DFT results

- In0.125Al0.625Ga0.25N/In0.1875Al0.8125N on GaN(0001): HSE06+SOC (remark: the electron barrier from the first layer into the second missed its lab check) calculated band gap E<sub>g</sub> of In<sub>0.1875</sub>Al<sub>0.8125</sub>N 3.908 eV